{"compound": "Ge2NiPt5Si2", "space_group": "Cm", "system": "-2% biaxial strain in the (001) plane", "method": "SevenNet-l3i5 (machine-learned potential)", "E_strain [meV/atom]": 7.561, "direction-averaged in-plane stress σ_ip (positive for tension) [GPa]": -4.048}
{"compound": "Ga3O6Sc", "space_group": "Cm", "system": "+3% biaxial strain in the (001) plane, other dimensions held", "method": "GFN1-xTB (tight binding)", "E_strain [meV/atom]": 15.90, "direction-averaged in-plane stress σ_ip (positive for tension) [GPa]": 7.726}
{"compound": "Ag2In2Sn", "space_group": "Cm", "system": "+1% biaxial strain in the (100) plane", "method": "PBE", "E_strain [meV/atom]": 0.599, "direction-averaged in-plane stress σ_ip (positive for tension) [GPa]": 0.320}
{"compound": "ordered Ge0.25Si0.75", "space_group": "R3m", "system": "+3% biaxial strain in the (0001) plane", "method": "PET-OMat-S (machine-learned potential)", "E_strain [meV/atom]": 21.63, "direction-averaged in-plane stress σ_ip (positive for tension) [GPa]": 5.216}
{"compound": "Al3CuIn2O8", "space_group": "Cm", "system": "-0.8% biaxial strain in the (001) plane", "method": "SevenNet-l3i5 (machine-learned potential)", "E_strain [meV/atom]": 1.043, "direction-averaged in-plane stress σ_ip (positive for tension) [GPa]": -1.834}
{"compound": "ordered Hg0.25Zn0.75S0.5Se0.5", "space_group": "Cm", "system": "+1.5% uniaxial strain along [100]", "method": "Stillinger-Weber (force field)", "E_strain [meV/atom]": 1.295, "uniaxial normal stress (compression negative) [GPa]": 1.245}
{"compound": "gallium monosulfide", "space_group": "P-6m2", "system": "+3% biaxial strain in the (0001) plane, other dimensions held", "method": "PBE+D3(BJ)", "E_strain [meV/atom]": 15.01, "direction-averaged in-plane stress σ_ip (positive for tension) [GPa]": 3.713}
{"compound": "cubic gallium(III) antimonide", "system": "+1.5% biaxial strain in the (110) plane", "method": "PBEsol", "E_strain [meV/atom]": 4.247, "direction-averaged in-plane stress σ_ip (positive for tension) [GPa]": 1.533}